compound; system; functional; Eckart tunneling factor at the highest transition state (100 °C); Eckart tunneling factor at the highest transition state (200 °C); Eckart tunneling factor at the highest transition state (300 °C); Eckart tunneling factor at the highest transition state (400 °C)
gas-phase formation of SiI(CH3)3 and CH4 from Si(CH3)4 and HI by protonolysis; -; ωB97M-V//ωB97X-D3(BJ); 1; 1; 1; 1
the gas-phase ligand exchange ZrF4 + SiH(CH3)3 → ZrHF3 + SiF(CH3)3; -; ωB97M-V//ωB97X-D3(BJ); 1; 1; 1; 1
reaction WO2Cl2 + CH3C(O)OH → WO2(CH3C(O)O)Cl + HCl in the gas phase; -; ωB97M-V//ωB97X-D3(BJ); 1; 1; 1; 1
gas-phase ligand exchange Rh(MeCp)(chd) + Al(CH3)3 → Rh(CH3)(chd) + Al(MeCp)(CH3)2; chd: 1,3-cyclohexadiene; ωB97M-V//ωB97X-D3(BJ); 1; 1; 1; 1
the gas-phase protolysis GeH2(OCH3)2 + CH3OH → GeH(OCH3)3 + H2; -; ωB97M-V//ωB97X-D3(BJ); 3.3; 2; 1.6; 1.4
the gas-phase ligand exchange SiHCl(CH3)2 + AlH3 → SiH2ClCH3 + AlH2(CH3); -; ωB97M-V//ωB97X-D3(BJ); 1; 1; 1; 1
gas-phase formation of Mo(NH2)2Cl3 and HCl from Mo(NH2)Cl4 and NH3 by protonolysis; -; ωB97M-V//ωB97X-D3(BJ); 1; 1; 1; 1